Formula & Functional & Remark & Result \\
\hline
cubic ZrC(100)/monoclinic La2SiO5(10-1) interface & r2SCAN+rVV10 with HSE06 band edges & this method failed a lab check: a barrier's change between two metals on one substrate & electron barrier 2.55 eV; hole barrier 3.69 eV \\
cubic FeCo(110)/hexagonal WSe2(0001) interface & r2SCAN+rVV10 with HSE06 band edges & this method failed a lab check: a barrier's change between two metals on one substrate & electron barrier 0.612 eV; hole barrier 0.804 eV \\
hexagonal YCu5(0001)/trigonal BaMg2Bi2(0001) interface & r2SCAN+rVV10 with HSE06 band edges & this method failed a lab check: a barrier's change between two metals on one substrate & electron barrier 0.478 eV \\
monoclinic NbTe2(20-1)/cubic AgBr(111) interface & r2SCAN+rVV10 with HSE06 band edges & this method failed a lab check: a barrier's change between two metals on one substrate & electron barrier 1.42 eV; hole barrier 0.525 eV \\
tetragonal Pd4Se(110)/monoclinic Al2O3(100) interface & r2SCAN+rVV10 with HSE06 band edges & this method failed a lab check: a barrier's change between two metals on one substrate & electron barrier 2.65 eV; hole barrier 3.98 eV \\
P-62m Pt2Ge(11-21) on I4/mmm KAgO(101) & r2SCAN+rVV10 with HSE06 band edges & this method failed a lab check: a barrier's change between two metals on one substrate & electron barrier 1.72 eV; hole barrier 1.24 eV \\
fcc Cu(110)/cubic HfO2(110) interface & r2SCAN+rVV10 with HSE06 band edges & this method failed a lab check: a barrier's change between two metals on one substrate & electron barrier 1.71 eV; hole barrier 3.72 eV \\
cubic LaMg(111)/cubic HfO2(111) interface, lattice match 3 & r2SCAN+rVV10 with HSE06 band edges & this method failed a lab check: a barrier's change between two metals on one substrate & electron barrier 0.636 eV; hole barrier 4.80 eV \\